Computed values

## FeCo2Ni intermetallic (P4/mmm), (100)-plane biaxial strain: -0.5%
EAM (force field) results
V/N: 11.2 Å³/atom

## ordered In0.5GaAl0.5O3 (Cm)
SevenNet-0 (machine-learned potential) results
V/N: 11.6 Å³/atom

## ZnCdO2 (P4/mmm), +2.4% biaxial strain in the (100) plane
SCAN results
V/N: 11.9 Å³/atom

## Cu6Ir3Pt intermetallic (P-6m2), pressurized to 8 GPa
PBE+D3(BJ)-ATM results
V/N: 12.6 Å³/atom

## IrCuAl6 intermetallic (P-6m2), pressurized to 2.5 GPa
RPBE results
V/N: 15.6 Å³/atom

## ordered Sn0.25Si0.625Ge0.125 (P3m1), -1% uniaxial strain parallel to [11-20]
GFN1-xTB (tight binding) results
V/N: 24.6 Å³/atom

## ordered In0.5Ga0.5S (P-6m2)
PBE+D3(BJ) results
V/N: 23.9 Å³/atom

## Ge2Al2O5 (P-3m1)
DFT-LDA results
V/N: 10.6 Å³/atom